Computed values

compound  theory  remark  result
amorphous Fe59B21Co20  r2SCAN  a learned potential made the glass  mass density 7.533 g/cm³; CN_avg 12.1; mean bond distance 2.455 Å; formation energy E_f 0.0142 eV atom⁻¹
melt-quenched amorphous H-Si-N (33 at.% Si and 17 at.% N, balance H, 2.175 g/cc)  r2SCAN with HSE06's shift  a learned potential made the glass; this method failed a lab check: refractive index  RI at 633 nm 2.267
melt-quenched amorphous Si–N (69 at.% Si and 31 at.% N, 2.279 g/cc)  r2SCAN+rVV10  a learned potential made the glass  E 126 GPa; CN_avg 3.62; mean bond distance 2.072 Å; formation energy E_f -0.359 eV atom⁻¹; P -4.8 GPa
amorphous (Ta₂O₅)₀.₄₃₅(Bi₂O₃)₀.₃₀₄(TeO₂)₀.₂₆₁  r2SCAN with HSE06's shift  a learned potential made the glass  calculated Eg (Tauc) 3.94 eV; RI at 633 nm 2.201
melt-quenched amorphous Si0.91Sr0.09O1.91  r2SCAN+rVV10  a learned potential made the glass  mass density 2.485 g/cm³; E 65.7 GPa; average coordination number of the cations 4.19; mean bond distance 1.750 Å; formation energy E_f -3.00 eV atom⁻¹
melt-quenched amorphous SiAlYOxNy (Si:Al:Y = 59:29:12, O:N = 80:20)  a learned potential  -  mass density 2.953 g/cm³; atomic density (N) 77.33 atoms/nm³; average coordination number of the cations 4.358
melt-quenched amorphous Ga–As–S (10 at.% Ga, 40 at.% As and 50 at.% S)  r2SCAN+D3  a learned potential made the glass  calculated Eg excluding tail states 1.75 eV
melt-quenched amorphous SiLaOxNy (Si:La = 72:28, O:N = 84:16)  r2SCAN  a learned potential made the glass  energy of formation -2.807 eV atom⁻¹
melt-quenched amorphous Mg0.41Al0.35Ta0.17Si0.07O1.5  r2SCAN  a learned potential made the glass  energy of formation -2.991 eV atom⁻¹
amorphous Co70B15Fe15  r2SCAN  a learned potential made the glass  mass density 8.282 g/cm³; CN_avg 12.2; mean bond distance 2.443 Å; formation energy E_f 0.0538 eV atom⁻¹
a-Co0.71Al0.07Zr0.07B0.15  r2SCAN  a learned potential made the glass  mass density 7.815 g/cm³; CN_avg 12.1; mean bond distance 2.495 Å; formation energy E_f -0.0627 eV atom⁻¹
melt-quenched amorphous SiLaBOxNy (Si:La:B = 50:35:15, O:N = 92:8)  r2SCAN  a learned potential made the glass  static dielectric constant 11.0